{"formula": "NiMg₁₁Sr", "sg": "P1̄", "case": "neutral N interstitial (Nᵢ), 26-atom supercell", "xc": "HSE", "electronic DOS in a window of about ±0.4 eV centered on the Fermi energy [states/eV per atom]": 0.407}
{"formula": "AuBa₂Sb", "sg": "P4/mmm", "case": "Sr substitutional on Ba (SrBa), with 6.25% strontium", "xc": "HSE", "electronic DOS in a window of about ±0.4 eV centered on the Fermi energy [states/eV per atom]": 0.271}
{"formula": "SnTaS₄", "sg": "P2₁/m", "case": "Nb substitutional on Ta (NbTa), sublattice concentration 1/4", "xc": "GGA-PBEsol", "electronic DOS in a window of about ±0.4 eV centered on the Fermi energy [states/eV per atom]": 0.263}
{"formula": "MnCrCaP₂", "sg": "I4̄m2", "case": "Sr substitutional on Ca (SrCa), sublattice concentration 1/5", "xc": "MS-B86bl", "electronic DOS in a window of about ±0.4 eV centered on the Fermi energy [states/eV per atom]": 0.446, "spin polarisation of the electronic states near the Fermi level [%]": -9.13, "cell spin magnetic moment [μ_B]": 17.52, "largest on-site spin moment [μ_B]": 1.911}
{"formula": "RuLaNAs", "sg": "P4/nmm", "case": "neutral native La interstitial (Laᵢ), 32-atom supercell", "xc": "TM", "electronic DOS in a window of about ±0.4 eV centered on the Fermi energy [states/eV per atom]": 0.314}
{"formula": "TiB", "sg": "Pnma", "case": "Pb substituting for Ti, 12.5% Pb", "xc": "r2SCAN+SOC", "electronic DOS in a window of about ±0.4 eV centered on the Fermi energy [states/eV per atom]": 0.459}
{"formula": "AlFe₈Ti₃", "sg": "P3m1", "case": "neutral Fe monovacancy (VFe) (site 1 of 4), 36-atom supercell", "xc": "r²SCAN", "remark": "doubtful", "electronic DOS in a window of about ±0.4 eV centered on the Fermi energy [states/eV per atom]": 0.599, "spin polarisation of the electronic states near the Fermi level [%]": -16.48, "cell spin magnetic moment [μ_B]": 39.76, "largest on-site spin moment [μ_B]": 2.676}
{"formula": "AlNb₁₄Ti", "sg": "P4/mmm", "case": "neutral Nb monovacancy (VNb) (site 2 of 5), 32-atom supercell", "xc": "GGA-PBEsol", "electronic DOS in a window of about ±0.4 eV centered on the Fermi energy [states/eV per atom]": 1.084}
{"formula": "PdAu3In2", "sg": "C2/m", "xc": "BEEF-vdW", "electronic DOS in a window of about ±0.4 eV centered on the Fermi energy [states/eV per atom]": 0.303}
{"formula": "Ga₃ZnCo₄", "sg": "P4/mmm", "xc": "LDA", "electronic DOS in a window of about ±0.4 eV centered on the Fermi energy [states/eV per atom]": 0.570}
{"formula": "Ru₂WNbTa₂", "sg": "Cmmm", "case": "neutral Ta monovacancy (VTa), 24-atom supercell", "xc": "AM05", "electronic DOS in a window of about ±0.4 eV centered on the Fermi energy [states/eV per atom]": 0.512}
{"formula": "Mo₃TiS₂Se₆", "sg": "Cm", "case": "As substitutional on S (AsS) (next to 3 Mo), sublattice concentration 1/4", "xc": "r2SCAN+D3(BJ)", "electronic DOS in a window of about ±0.4 eV centered on the Fermi energy [states/eV per atom]": 0.415}
{"formula": "La3ZnO", "sg": "Imma", "case": "neutral O vacancy, 30-atom cell", "xc": "GGA-PBEsol", "electronic DOS in a window of about ±0.4 eV centered on the Fermi energy [states/eV per atom]": 0.848}
{"formula": "ordered Zr₀.₅Ti₀.₅Se₂", "sg": "P2/m", "case": "Cl substitutional on Se (ClSe) (next to 1 Ti and 2 Zr), sublattice concentration 1/16", "xc": "r²SCAN", "electronic DOS in a window of about ±0.4 eV centered on the Fermi energy [states/eV per atom]": 0.367}
{"formula": "gamma-Nb4N3", "sg": "I4/mmm", "case": "Pb substituting for Nb (5-fold site), 1 in 20", "xc": "r2SCAN+SOC", "electronic DOS in a window of about ±0.4 eV centered on the Fermi energy [states/eV per atom]": 0.386}
{"formula": "Ga₃Pd₂RhMg₃", "sg": "P6̄2m", "case": "Cu substitutional on Mg (CuMg), sublattice concentration 1/9", "xc": "GGA-PBEsol", "electronic DOS in a window of about ±0.4 eV centered on the Fermi energy [states/eV per atom]": 0.422}
{"formula": "IrY₄Te₃", "sg": "Cmmm", "xc": "r²SCAN", "electronic DOS in a window of about ±0.4 eV centered on the Fermi energy [states/eV per atom]": 0.616}
{"formula": "Mo2WNi3P3", "sg": "Amm2", "xc": "HSE", "electronic DOS in a window of about ±0.4 eV centered on the Fermi energy [states/eV per atom]": 0.450, "alloy formation enthalpy from the P6̄2m parent compounds WNiP and MoNiP [meV per atom]": -3.246}
{"formula": "PbLa₃C", "sg": "R3̄m", "case": "Bi substitutional on Pb (BiPb), sublattice concentration 1/7", "xc": "HISS", "electronic DOS in a window of about ±0.4 eV centered on the Fermi energy [states/eV per atom]": 0.441}
{"formula": "YNiSn", "sg": "P31m", "xc": "HSE", "electronic DOS in a window of about ±0.4 eV centered on the Fermi energy [states/eV per atom]": 0.302}
{"formula": "Ga₆RuSr₂", "sg": "P3̄", "case": "Cd substitutional on Ga (CdGa), sublattice concentration 1/18", "xc": "HSE", "electronic DOS in a window of about ±0.4 eV centered on the Fermi energy [states/eV per atom]": 0.346}
{"formula": "C14 Laves phase Mg₂Ba", "case": "Sr substitutional on Ba (SrBa), sublattice concentration 1/12", "xc": "GGA-PBEsol", "electronic DOS in a window of about ±0.4 eV centered on the Fermi energy [states/eV per atom]": 0.834}
{"formula": "Al₂Nb₅TiC₄", "sg": "P3̄m1", "xc": "HSE", "electronic DOS in a window of about ±0.4 eV centered on the Fermi energy [states/eV per atom]": 0.233}
{"formula": "1T'-tantalum(IV) telluride", "sg": "C2/m", "case": "I substitutional on Te (ITe) (site 2 of 3), sublattice concentration 1/18", "xc": "r2SCAN+D3(BJ)", "remark": "doubtful: the cells may differ in a second way, such as a distortion that only some of them made, so their differences needn't come from the stated change", "electronic DOS in a window of about ±0.4 eV centered on the Fermi energy [states/eV per atom]": 0.355}
{"formula": "PdHfSb", "sg": "Pnma", "case": "Bi substitutional on Sb (BiSb), sublattice concentration 1/8", "xc": "TM", "electronic DOS in a window of about ±0.4 eV centered on the Fermi energy [states/eV per atom]": 0.418}
{"formula": "B2 AlPd", "case": "Mg substitutional on Pd (MgPd), sublattice concentration 1/16", "xc": "GGA-PBEsol", "electronic DOS in a window of about ±0.4 eV centered on the Fermi energy [states/eV per atom]": 0.322}
{"formula": "TaW2MoSe8", "sg": "Cm", "case": "neutral W vacancy (site 1 of 2), 24-atom cell", "xc": "rVV10", "remark": "doubtful: the average over energy may be far from the value at the Fermi level itself, and can even change the other way", "electronic DOS in a window of about ±0.4 eV centered on the Fermi energy [states/eV per atom]": 0.473}
{"formula": "ordered Sn₀.₃₇₅Ge₀.₆₂₅", "sg": "Fmm2", "xc": "r2SCAN+SOC", "electronic DOS in a window of about ±0.4 eV centered on the Fermi energy [states/eV per atom]": 0.061}
{"formula": "InAu₂Pd", "sg": "P4/mmm", "case": "neutral In monovacancy (VIn), 32-atom supercell", "xc": "r2SCAN+SOC", "electronic DOS in a window of about ±0.4 eV centered on the Fermi energy [states/eV per atom]": 0.346}
{"formula": "titanium monosilicide", "sg": "Cmcm", "case": "neutral O interstitial (Oᵢ), 24-atom supercell", "xc": "GGA-PBEsol", "electronic DOS in a window of about ±0.4 eV centered on the Fermi energy [states/eV per atom]": 0.474}
{"formula": "IrMgGe", "sg": "P4/nmm", "case": "Cu substitutional on Ir (CuIr), sublattice concentration 1/8", "xc": "r²SCAN", "electronic DOS in a window of about ±0.4 eV centered on the Fermi energy [states/eV per atom]": 0.410}
{"formula": "LiRuO3", "sg": "R-3c", "xc": "r2SCAN-L", "remark": "doubtful: a missing or small moment may come from starting with too little spin, or none", "electronic DOS in a window of about ±0.4 eV centered on the Fermi energy [states/eV per atom]": 0.648}